Simulation summary

## Zr6CO (R32)
DFT-r2SCAN results
B_0: 130 GPa

## monoclinic MnBO3 (No. 15)
r2SCAN+U results
B_0: 160 GPa

## tetragonal Ni5AsSe2 (No. 139)
DFT-r2SCAN results
B_0: 36 GPa

## BaAu4Bi12 (Im-3)
r2SCAN+rVV10 results
B_0: 62 GPa

## tetragonal Mg16Co15PdGe16 (No. 121)
DFT-r2SCAN results
B_0: 81 GPa

## tetragonal NaAg2SbO4 (No. 91)
DFT-r2SCAN results
B_0: 81 GPa

## tetragonal Ti3Ni4Sb4 (No. 121)
DFT-r2SCAN results
B_0: 125 GPa

## triclinic Y16Bi15VO48 (No. 1)
DFT-r2SCAN results
B_0: 47 GPa

## Mg2Al2Se4S (P-3m1)
r2SCAN+rVV10 results
B_0: 41 GPa

## orthorhombic Ba2GaN (No. 62)
DFT-r2SCAN results
B_0: 33 GPa

## tetragonal BaNd2Cr2O7 (No. 139)
DFT-r2SCAN results
B_0: 171 GPa

## tetragonal CaPd4Si2 (No. 136)
DFT-r2SCAN results
B_0: 142 GPa

## orthorhombic La9Ni5O19 (No. 42)
r2SCAN+U results
B_0: 132 GPa

## triclinic Zr15TcO32 (No. 1)
DFT-r2SCAN results
B_0: 206 GPa

## monoclinic HfTeO5 (No. 15)
r2SCAN+rVV10 results
B_0: 215 GPa

## monoclinic Tb2PtZn (No. 11)
DFT-r2SCAN results
B_0: 81 GPa